Simulation summary

- Mg5PdAl (P4/mmm), In substituting for Mg (14-fold site), 1 in 20: r²SCAN ΔE_sub 0.05 eV
- Sn₂Ge₅ (No. 2), P(Ge) (site 2 of 5), 1 out of 20: OFR2 (remark: doubtful: it includes the strain energy of another functional's geometry) ΔE_sub 0.50 eV
- RuFeTe₄ (No. 10), Bi(Te) (3-fold site), 1 out of 16: GGA-PBEsol ΔE_sub 0.75 eV
- Zr₂NbMo₃N₆ (No. 149), Sn(Zr) (site 1 of 2), 1 out of 6: TPSS (remark: doubtful: it includes the strain energy of another functional's geometry) ΔE_sub 5.75 eV
- AgNCO (No. 11), Br(O), 1 out of 8: LDA (remark: doubtful: it includes the strain energy of another functional's geometry) ΔE_sub 0.83 eV
- AuCuIn2Te4 (I-4), Cd substituting for Au, 1 in 5: PET-MAD-S 1.6+D3(BJ) (machine-learned potential) ΔE_sub -0.78 eV
- CsLiFeS2 (Cmme), Br substituting for S, 1 in 12: LDA (remark: doubtful: it includes the strain energy of another functional's geometry) ΔE_sub 0.50 eV
- Ca₄BiTe₂Br (No. 139), Sb(Te), 1 out of 10: GGA-PBEsol ΔE_sub 1.98 eV